Calculated properties

Task: estimate the WC result for a two-dimensional crystal of VBiBr6 (+3% uniaxial strain along a shortest lattice vector, other dimensions held).
Answer: E_vac − E_VBM 5.83 eV

Task: estimate the GGA-PBE result for a two-dimensional crystal of AsSbSeTe2.
Answer: E_vac − E_VBM 4.62 eV

Task: estimate the GGA-PBEsol result for a two-dimensional crystal of Bi2Te3.
Answer: E_vac − E_VBM 5.27 eV

Q: What does r2SCAN meta-GGA give for a sheet of In2TeSe (-1% uniaxial strain in its plane, at right angles to a shortest lattice vector) (remark: doubtful)?
A: The E_vac − E_VBM is 5.58 eV.

Task: estimate the r2SCAN meta-GGA result for a two-dimensional crystal of TiS2.
Answer: E_vac − E_VBM 6.09 eV

Task: estimate the HSEsol result for a two-dimensional crystal of BiSbSTe2 (remark: doubtful).
Answer: E_vac − E_VBM 6.32 eV

Task: estimate the HSEsol result for a two-dimensional crystal of ScTeCl (+2% biaxial strain in its plane) (remark: doubtful).
Answer: E_vac − E_VBM 5.15 eV

Task: estimate the RPBE result for a sheet of GeTe (-1.5% biaxial strain in its plane).
Answer: E_vac − E_VBM 4.08 eV